Calculated properties

[HISS] monoclinic RuCo2Ni3Al6 (No. 10), indium substitutional on aluminum (site 2 of 3), 8.33% In (remark: doubtful): total spin magnetic moment of the cell = 5.079 μB
[PBEsol] L21 CeCu2In: net spin moment = 0.07 μB/atom
[PBEsol] monoclinic Sc4Rh8Zn2InGe (No. 12): K0 = 177 GPa
[mBEEF] trigonal YAuSi (No. 157): electronic DOS in a window of about ±0.4 eV centered on the Fermi energy = 0.187 states/eV per atom
[HSE06+BSE] hexagonal YFBr2 (No. 194), atomically thin sheet, 1 layer: binding energy Eb of the lowest-energy direct exciton = 1.438 eV, lowest dipole-allowed exciton energy = 3.781 eV
[rVV10] 1T-VS2, fluorine substitutional on sulfur, 12.5% F: unit cell dimension a = 3.237 angstrom, lattice parameter c = 5.796 angstrom, ⟨dNN⟩ (dopant site, 3-fold coordination) = 2.193 angstrom, change in average atomic volume = -0.853 %
[HSE06] TaGa2Al, (100) thin film, about 11 Å thick ({110} on the underlying tetragonal axes): electronic DOS in a window of about ±0.2 eV centered on the Fermi energy = 0.273 states/eV per atom
[optB88-vdW] hexagonal AgAuAl2O4 (No. 187): calculated largest gap near EF = 0.583 eV, calculated occupied-unoccupied gap = 0.583 eV
[r2SCAN] tetragonal Fe4TiSi3 (No. 123), tin substitutional on silicon (site 1 of 3), 1 in 12 (remark: doubtful): substitution energy = 3.11 eV
[r2SCAN+SOC] rhombohedral Sr2AuN (No. 166) (remark: doubtful): hole effective mass (harmonic mean over directions) = 1.408 mₑ
[PBEsol] cubic TaRhCuGa (No. 216), neutral antisite tantalum on the gallium sublattice, 32-atom cell: calculated occupied-unoccupied gap = 0.000 eV
[optPBE-vdW] Ti2GaC (R3m): electronic DOS in a window of about ±0.4 eV centered on the Fermi energy = 0.438 states/eV per atom
[HSE06] tetragonal CsI2F (No. 123): hole effective mass (harmonic mean over directions) = 1.370 mₑ
[LDA] Pd2TeSe6 (P-31m), (0001) surface, 19.4 Å film (remark: doubtful: it includes the strain energy of another functional's geometry): surface formation energy = 0.39 J/m2
[HISS] monoclinic KTcO3 (No. 11), (001) surface plane, 6.5 Å film (remark: doubtful: it includes the strain energy of another functional's geometry): surface formation energy = 0.14 J/m2
[r2SCAN+rVV10] cubic Ti4Mn4Co4SnGe3 (No. 215): average electron effective mass = 2.34 mₑ